Calculated properties

Task: estimate the r²SCAN+rVV10 result for monoclinic (ClO2)SbF6 (P2/c, No. 13).
Answer: mean Bader charge (Sb) 3.40 e, mean Bader charge (Cl) 2.48 e, mean Bader charge (O) -0.84 e and mean Bader charge (F) -0.70 e

Q: What does r²SCAN give for orthorhombic NiPd14Ag (Amm2, No. 38)?
A: The mean Bader charge (Ni) is 0.43 e, the mean Bader charge (Pd) is -0.04 e and the mean Bader charge (Ag) is 0.11 e.

Q: What does r²SCAN+U give for cubic Ba2LaFeO6 (Fm-3m, No. 225)?
A: The mean Bader charge (Ba) is 1.58 e, the mean Bader charge (La) is 2.05 e, the mean Bader charge (Fe) is 2.02 e and the mean Bader charge (O) is -1.21 e.

Q: What does r²SCAN give for hexagonal La3Sc2Sn3 (P63/mcm, No. 193)?
A: The mean Bader charge (La) is 1.13 e, the mean Bader charge (Sc) is 1.34 e and the mean Bader charge (Sn) is -1.99 e.

Task: estimate the r²SCAN result for tetragonal TaO(AsO4) (P4/n, No. 85).
Answer: mean Bader charge (Ta) 3.09 e, mean Bader charge (As) 2.97 e and mean Bader charge (O) -1.21 e

Task: estimate the r²SCAN+rVV10 result for monoclinic C5H11NO2 (P21/c, No. 14).
Answer: mean Bader charge (C) 0.51 e, mean Bader charge (H) 0.11 e, mean Bader charge (O) -1.22 e and mean Bader charge (N) -1.31 e

Q: What does r²SCAN give for monoclinic RbNdW2O8 (C2/c, No. 15)?
A: The mean Bader charge (Rb) is 0.88 e, the mean Bader charge (Nd) is 2.31 e, the mean Bader charge (W) is 3.07 e and the mean Bader charge (O) is -1.17 e.

Task: estimate the r²SCAN result for orthorhombic MoFe2Pt5 (Pbam, No. 55).
Answer: mean Bader charge (Mo) 1.03 e, mean Bader charge (Fe) 0.85 e and mean Bader charge (Pt) -0.55 e